Calculated properties

crystal & system & theory & remark & result \\
\hline
F_O defect in amorphous InGaZnO₄ with a low mass density of 5.53 g cm⁻³ & at an O site originally bonded to Ga at 1.86 Å, Zn at 1.96 Å, In at 2.11 Å, Fermi level at the conduction band minimum, against ½F2 and ½O2 & HSE06 & a learned potential made the glass; not checked against measurements; one site in one model; includes a lasting rearrangement of the glass & formation energy (charge -1) -0.31 eV \\
RuF adsorbed on the Ru(0001) surface precovered with 3.9 × 10^14 C atoms/cm² & 1.02 nm² cell & r²SCAN+rVV10//rev-vdW-DF2 & the same calculation in rev-vdW-DF2 missed its lab check on clean surfaces; the search may have missed a lower arrangement of the layer & formation energy (against Ru(s), HF(g) and H2(g)) 0.43 eV; change in adsorption energy from the clean surface (positive if weaker) 0.25 eV \\
tailed-C7 adsorbed on Mo(110) & tailed-C7: a ring of six bare carbon atoms with a seventh on it & optB88-vdW//rev-vdW-DF2 & the same calculation in rev-vdW-DF2 missed its lab check & formation energy (against CH4(g) and H2(g)) 9.00 eV \\
Al(CH₃)₂/Co(0001) & - & r²SCAN+rVV10//rev-vdW-DF2 & the same calculation in rev-vdW-DF2 missed its lab check & formation energy (against Al(s), CH4(g) and H2(g)) 0.08 eV \\
nitrogen substituting for oxygen in amorphous indium gallium zinc oxide (In:Ga:Zn = 1:4:1) & at an O site originally bonded to Ga at 1.87 Å, Ga at 2.10 Å, In at 2.18 Å, Fermi level at the conduction band minimum, against ½N2 and ½O2 & r²SCAN & a learned potential made the glass; not checked against measurements, and a related check on crystals missed; a single hole may be bound too weakly; one site in one model & formation energy (charge 0) 4.32 eV \\
O interstitial in an amorphous In-Zn mixed oxide (In:Zn = 1:1 by moles of metal) & at a site where it rests at charge 0 as a peroxide ion, with O bonded to Zn at 1.96 Å, In at 2.13 Å, and O bonded to Zn at 1.92 Å, In at 2.35 Å, Fermi level at the conduction band minimum, against ½O2 & HSE06 (relaxed in HSE06) & a learned potential made the glass; not checked against measurements, and a related check on crystals missed; one site in one model; a lower form of another sort isn't counted & formation energy (charge -1) 0.44 eV \\
star-C4 adsorbed on Rh(211) & star-C4: three bare carbon atoms around a fourth & RPBE//rev-vdW-DF2 & the same calculation in rev-vdW-DF2 missed its lab check & formation energy (against CH4(g) and H2(g)) 7.97 eV \\
CH₃C on the Si/Ti-terminated C54 TiSi₂(131) surface (a < b < c setting) & - & RPBE//rev-vdW-DF2 & the same calculation in rev-vdW-DF2 missed its lab check & formation energy (against CH4(g) and H2(g)) 2.07 eV \\
oxygen vacancy in amorphous In–Ga–Zn–O (In:Ga:Zn = 4:1:1) & mean over sites, Fermi level at the conduction band minimum, against ½O2 & HISS & a learned potential made the glass; not checked against measurements; some of its traps are shallow in r2SCAN, and may ionise in a larger cell & formation energy (charge 0) 3.92 eV \\
adsorbed CH₃C(CH)CH₂ species on the N-terminated (101̄1) facet of ε-phase TaN & - & rev-vdW-DF2 & this method missed its lab check & formation energy (against CH4(g) and H2(g)) 1.97 eV \\
an interstitial O2 molecule in amorphous In2O3 & at a site beside a void where it rests at charge 0 as a triplet O2 molecule, with O bonded to no metal, and O bonded to In at 2.62 Å, Fermi level at the conduction band minimum, against O2 gas & HISS & a learned potential made the glass; not checked against measurements, and a related check on crystals missed; without dispersion; one site in one model & formation energy (charge 0) 1.36 eV; formation energy (charge -1) 0.94 eV; formation energy (charge -2) -0.15 eV \\
one added water molecule (whole or as two hydroxyls) in amorphous Ga-Zn oxide (Ga:Zn = 1:5) & at a site beside a void where it rests at charge 0 as two hydroxyls, with O bonded to Zn at 1.94 Å, Zn at 2.01 Å, Zn at 2.36 Å, and O bonded to Zn at 2.12 Å, Zn at 2.13 Å, Zn at 2.14 Å, Fermi level at the conduction band minimum, against water vapour & HISS & a learned potential made the glass; not checked against measurements, and a related check on crystals missed; without dispersion; one site in one model & formation energy (charge 0) -1.67 eV \\
self-trapped holes (a peroxide at charge +2) in amorphous In-Ga-Zn oxide (In:Ga:Zn = 2:1:2) & on atoms within a few Å of an O site at the top of the valence band, originally bonded to In at 2.06 Å, In at 2.08 Å, Zn at 2.09 Å, Zn at 2.20 Å, Fermi level at the conduction band minimum, against the perfect film & HSE06 (relaxed in HSE06) & a learned potential made the glass; not checked against measurements, and a related check on crystals missed; one site in one model; a lower form of another sort isn't counted & formation energy (charge +1) 1.81 eV \\
NiO(Me-amd) adsorbed on Ni(111) & Me-amd: N,N'-dimethylacetamidinate & r²SCAN+rVV10//rev-vdW-DF2 & the same calculation in rev-vdW-DF2 missed its lab check & formation energy (against Ni(s), CH4(g), NH3(g), H2O(g) and H2(g)) 4.06 eV \\
H interstitial in an amorphous In-Ga mixed oxide (In:Ga = 1:1 by moles of metal) & mean over sites, Fermi level at the conduction band minimum, against ½H2 & HSE06 (relaxed in HSE06) & a learned potential made the glass; not checked against measurements & formation energy (charge +1) -0.70 eV; formation energy (charge -1, counting only the hydride at -1) 1.14 eV \\
CHCHCHCCH adsorbed on Hf/N-terminated HfN(100) & - & rev-vdW-DF2 & this method missed its lab check; the program warned about an electronic state & formation energy (against CH4(g) and H2(g)) 5.93 eV \\
F on O's site in amorphous In-Ga oxide (In:Ga = 3:1) & at an O site originally bonded to Ga at 1.91 Å, In at 2.20 Å, In at 2.21 Å, In at 2.33 Å, Fermi level at the conduction band minimum, against ½F2 and ½O2 & r²SCAN & a learned potential made the glass; not checked against measurements; one site in one model & formation energy (charge +1) -1.10 eV \\
Cl on O's site in amorphous Ga2O3 & at an O site originally bonded to Ga at 1.81 Å, Ga at 1.89 Å, Ga at 1.90 Å, Fermi level at the conduction band minimum, against ½Cl2 and ½O2 & DD-PBE0 & a learned potential made the glass; not checked against measurements; one site in one model & formation energy (charge +1) 3.96 eV \\
an interstitial O2 molecule in amorphous In-Ga-Zn oxide (In:Ga:Zn = 1:3:6) & at a site beside a void where it rests at charge 0 as a triplet O2 molecule, with O bonded to no metal, and O bonded to no metal, Fermi level at the conduction band minimum, against O2 gas & HISS & a learned potential made the glass; not checked against measurements, and a related check on crystals missed; without dispersion; one site in one model; includes a lasting rearrangement of the glass & formation energy (charge -2) -2.29 eV \\
Mo(C₆H₆)/β-Mo₂N(001) (mixed Mo/N termination) & - & RPBE//rev-vdW-DF2 & the same calculation in rev-vdW-DF2 missed its lab check & formation energy (against Mo(s), CH4(g) and H2(g)) 7.83 eV \\
substitutional nitrogen impurity (N_O) in an amorphous oxide of In and Zn in the atomic ratio 1:2 & at an O site originally bonded to Zn at 2.00 Å, In at 2.08 Å, Zn at 2.09 Å, In at 2.09 Å, Fermi level at the conduction band minimum, against ½N2 and ½O2 & DD-PBE0 & a learned potential made the glass; not checked against measurements, and a related check on crystals missed; one site in one model; may include the glass's own relaxation & formation energy (charge +1) 5.03 eV; formation energy (charge -1) 3.76 eV \\
vacant O site near the interface of the Hf₀.₅Zr₀.₅O₂/SiO₂ stack on the (001) face of Si & 1.7 Å into the amorphous SiO2 from interface 3, the second interface of SiO2 with Hf0.5Zr0.5O2, at a site bonded to 2 Si, Fermi level at the VBM of Si, against O2 molecules & r²SCAN & one site in one model; not checked against measurements & formation energy (charge +1) 7.13 eV; formation energy (charge 0) 5.92 eV \\
O interstitial in an amorphous In-Zn mixed oxide (In:Zn = 2:1 by moles of metal) & at a site where it rests at charge 0 as a peroxide ion, with O bonded to Zn at 2.03 Å, In at 2.18 Å, Zn at 2.44 Å, and O bonded to Zn at 2.09 Å, In at 2.28 Å, In at 2.56 Å, Fermi level at the conduction band minimum, against ½O2 & r²SCAN & a learned potential made the glass; not checked against measurements, and a related check on crystals missed; a single hole may be bound too weakly; one site in one model & formation energy (charge -1) 0.49 eV \\
chlorine substituting for oxygen in amorphous indium gallium zinc oxide (In:Ga:Zn = 1:2:1) & at an O site originally bonded to Ga at 1.84 Å, Ga at 1.87 Å, Zn at 2.33 Å, Fermi level at the conduction band minimum, against ½Cl2 and ½O2 & HSE06 (relaxed in HSE06) & a learned potential made the glass; not checked against measurements; one site in one model & formation energy (charge +1) 1.19 eV; formation energy (charge -1) 2.81 eV \\